DFT results

LDA predicts that the (110) surface of Sr2SeS in P4/mmm (12.4 Å film) has an electron affinity of 1.90 eV.
LDA gives a sheet of ordered In$_{0.5}$Ga$_{0.5}$S in R3m (2 layers) (remark: doubtful) an electron affinity of 5.06 eV.
PBEsol gives the (11-20) surface of LaAlH6 in R-3m (6.4 Å film) an electron affinity of 2.99 eV.
PBE predicts that the (0001) surface of α-quartz GeO2 in P3221 (5.7 Å film) has an electron affinity of 5.98 eV.